Computed values

GaHgF4 [No. 2]; r²SCAN; formation energy ΔEcp relative to the most competing phases: 37 meV atom⁻¹
beta-SeO2; r²SCAN+rVV10; formation energy ΔEcp relative to the most competing phases: -194 meV atom⁻¹
BeScSiAs [No. 129]; r²SCAN; formation energy ΔEcp relative to the most competing phases: 221 meV atom⁻¹; DOS(EF): 0.17 per eV per atom
ZnCs4Ge3Cl12 [No. 160]; r²SCAN+rVV10; formation energy ΔEcp relative to the most competing phases: 18 meV atom⁻¹
MoHg2O4 [No. 13]; r²SCAN+D4; formation energy ΔEcp relative to the most competing phases: 39 meV atom⁻¹
VBiO4 [No. 31]; r²SCAN; formation energy ΔEcp relative to the most competing phases: 59 meV atom⁻¹
rhombohedral Sn2K2O3; r²SCAN; formation energy ΔEcp relative to the most competing phases: 5 meV atom⁻¹
W2PbRaO8 [No. 5]; r²SCAN; formation energy ΔEcp relative to the most competing phases: 15 meV atom⁻¹
IrPS [Pmn21]; r²SCAN; formation energy ΔEcp relative to the most competing phases: 36 meV atom⁻¹; cohesive energy of the solid: 5.33 eV per atom
Pb2LiNaTe3 [No. 160]; r²SCAN; formation energy ΔEcp relative to the most competing phases: 46 meV atom⁻¹
Al5Mo [No. 155]; r²SCAN; formation energy ΔEcp relative to the most competing phases: 7 meV atom⁻¹
Sr2La2Sb3 [I213]; r²SCAN; formation energy ΔEcp relative to the most competing phases: 32 meV atom⁻¹; DOS(EF): 0.58 per eV per atom
ordered In0.25Ga0.75Se [No. 6]; r²SCAN+rVV10; formation energy ΔEcp relative to the most competing phases: 11 meV atom⁻¹
BaZn(CO3)2 [R-3c]; r²SCAN; formation energy ΔEcp relative to the most competing phases: 23 meV atom⁻¹
HgAs2 [No. 164]; r²SCAN+D4; formation energy ΔEcp relative to the most competing phases: 24 meV atom⁻¹
YSe [No. 160]; r²SCAN; formation energy ΔEcp relative to the most competing phases: 10 meV atom⁻¹; DOS(EF): 0.21 per eV per atom